Within MACE-MPA-0 (machine-learned potential), monoclinic AlCdCuS₃ in Cm, no. 8 (under biaxial strain of +2% in the (001) plane) is found to have an energy relative to the unstrained cell of 4.075 meV/atom and a mean in-plane stress, positive in tension of 1.524 GPa.
LiHgBiF6 in P3 (+1% uniaxial strain along [0001], other dimensions held) was studied in r2SCAN meta-GGA, where its energy relative to the unstrained cell equals 0.492 meV/atom and its uniaxial stress, positive in tension equals 1.291 GPa.
Within DFT (PBEsol), Ag2Ga2S3Te in C2 (+0.75% biaxial strain in the (010) plane) is found to have an energy relative to the unstrained cell of 0.503 meV/atom and a mean in-plane stress, positive in tension of 0.470 GPa.
Within DFT-LDA, α-GeSe in Pnma (+0.5% uniaxial strain along [010]) is found to have an energy relative to the unstrained cell of 0.106 meV/atom and a uniaxial stress, positive in tension of 0.311 GPa.
trigonal Ga₅InSb₆ in P3m1, no. 156 (under biaxial strain of -3% in the (101̄0) plane) was studied in r2SCAN+D3(BJ), where its energy relative to the unstrained cell equals 19.70 meV/atom and its mean in-plane stress, positive in tension equals -3.691 GPa.
Sn4S5 in I4/m (-1.2% biaxial strain in the (110) plane) was studied in PET-OMAD-S (machine-learned potential), where its energy relative to the unstrained cell equals 2.061 meV/atom and its mean in-plane stress, positive in tension equals -1.171 GPa.
trigonal ZnCdSeTe in P3m1, no. 156 (-4.5% (0001) biaxial strain, out-of-plane dimension fixed) was studied in r2SCAN+D3(BJ)+SOC, where its energy relative to the unstrained cell equals 44.47 meV/atom and its mean in-plane stress, positive in tension equals -6.184 GPa.
Within DFT-LDA, Hg3ZnSTe3 in R3m (+2.4% biaxial strain in the (11-20) plane) is found to have an energy relative to the unstrained cell of 7.991 meV/atom and a mean in-plane stress, positive in tension of 1.824 GPa.
Within DFT (PBEsol), cubic Ag₃PS₄ in P4̄3m, no. 215 (under biaxial strain of +0.5% in the (111) plane) is found to have an energy relative to the unstrained cell of 0.268 meV/atom and a mean in-plane stress, positive in tension of 0.411 GPa.
Within HISS, hexagonal TiBaAs₂ in P6₃/mmc, no. 194 (under biaxial strain of +3.6% in the (0001) plane) is found to have an energy relative to the unstrained cell of 21.36 meV/atom and a mean in-plane stress, positive in tension of 3.862 GPa.
orthorhombic Al₂In₂NP₃ in Amm2, no. 38 (under biaxial strain of -4.5% in the (001) plane) was studied in r2SCAN meta-GGA, where its energy relative to the unstrained cell equals 33.34 meV/atom and its mean in-plane stress, positive in tension equals -6.228 GPa.
Within r2SCAN meta-GGA, La2Br4ICl in Amm2 (+3.6% shear strain between [010] and [100]) is found to have an energy relative to the unstrained cell of 2.512 meV/atom and a shear stress of 0.657 GPa.
Within Stillinger-Weber (force field), monoclinic Zn₄SSe₃ in Cm, no. 8 (under biaxial strain of -0.5% in the (001) plane) is found to have an energy relative to the unstrained cell of 0.391 meV/atom and a mean in-plane stress, positive in tension of -0.563 GPa.
Within DFT (PBEsol), tetragonal SnAg₂MgTe₄ in I4̄, no. 82 (+1.2% uniaxial deformation along [100]) is found to have an energy relative to the unstrained cell of 0.325 meV/atom and a uniaxial stress, positive in tension of 0.268 GPa.
powellite (MoCaO₄) (+3% uniaxial deformation along [110]) was studied in r2SCAN meta-GGA, where its energy relative to the unstrained cell equals 3.710 meV/atom and its uniaxial stress, positive in tension equals 2.955 GPa.
rutile SnO2 in P42/mnm (+3.6% biaxial strain in the (110) plane) was studied in rigid-ion Morse (force field), where its energy relative to the unstrained cell equals 44.77 meV/atom and its mean in-plane stress, positive in tension equals 15.43 GPa.
Within vdW-DF-cx, tetragonal B₂NP in I4̄2d, no. 122 (-1% uniaxial deformation along [100]) is found to have an energy relative to the unstrained cell of 1.196 meV/atom and a uniaxial stress, positive in tension of -4.412 GPa.
orthorhombic Zn₃MgNa₂K₂P₄ in Fmm2, no. 42 (+2% uniaxial deformation along [100]) was studied in MACE-MPA-0 (machine-learned potential), where its energy relative to the unstrained cell equals 1.663 meV/atom and its uniaxial stress, positive in tension equals 1.197 GPa.
Within PET-MAD-S 1.6+D3(BJ) (machine-learned potential), tetragonal Al₄ScN₅ in I4̄m2, no. 119 (-0.75% uniaxial deformation along [100]) is found to have an energy relative to the unstrained cell of 0.590 meV/atom and a uniaxial stress, positive in tension of -2.287 GPa.
Within r2SCAN meta-GGA, rhombohedral GaIn₃S₃Se₃ in R3, no. 146 (under biaxial strain of -2% in the (0001) plane) is found to have an energy relative to the unstrained cell of 8.923 meV/atom and a mean in-plane stress, positive in tension of -3.174 GPa.
monoclinic InCu₅ in C2/m, no. 12 (+3% (001) biaxial strain, out-of-plane dimension fixed) was studied in r2SCAN meta-GGA (remark: doubtful: two programs disagree under PBEsol), where its energy relative to the unstrained cell equals 20.59 meV/atom.
Within HSE06 hybrid DFT, B19 MoIr in Pmma (-2% uniaxial strain along [001]) (remark: doubtful) is found to have an energy relative to the unstrained cell of 10.15 meV/atom.
Within r2SCAN meta-GGA, t-ZrO₂ (under biaxial strain of -2% in the (100) plane) is found to have an energy relative to the unstrained cell of 9.365 meV/atom and a mean in-plane stress, positive in tension of -6.544 GPa.
trigonal MnLaSbO₆ in P312, no. 149 (under biaxial strain of -2% in the (101̄0) plane) was studied in MACE-MPA-0 (machine-learned potential), where its energy relative to the unstrained cell equals 7.151 meV/atom and its mean in-plane stress, positive in tension equals -4.280 GPa.